Calculated properties

ordered Mg$_{0.75}$Hg$_{0.25}$S (space group Pmm2, No. 25); DFT-r2SCAN; E$_{form}$: -1.29 eV/atom